DFT results

Compound  Theory  Schottky barrier height for electrons [eV]
Ta(110) on Al2O3(100) (β-gallia structure)  r2SCAN+rVV10 with HSE06 band edges  2.12